DFT results

GFN1-xTB (tight binding) gives Ga5P4As [No. 44] an average volume per atom of 23 Å^3/atom.